Simulation summary

According to PET-OMat-S+D3(BJ) (machine-learned potential), triclinic GaBrF (#2) has a mean atomic volume of 22 Å³ per atom.